First-principles data

We ran ωB97M-V//ωB97X-D3(BJ) on gaseous LaH(iPr)2 (name: hydridodiisopropyllanthanum) and found that its C 2p AO contribution to the ionized MO (vertical ionization) is 65 %, its H 1s AO contribution to the ionized MO (vertical ionization) is 14 %, its La 5d AO contribution to the ionized MO (vertical ionization) is 12 % and its r_rms of the orbital vacated on vertical ionisation is 2.5 Å.
We ran ωB97M-V//ωB97X-D3(BJ) on gaseous PdCpH (name: (cyclopentadienyl)hydridopalladium) and found that its C 2p AO contribution to the ionized MO (vertical ionization) is 72 %, its Pd 4d AO contribution to the ionized MO (vertical ionization) is 27 % and its r_rms of the orbital vacated on vertical ionisation is 1.9 Å.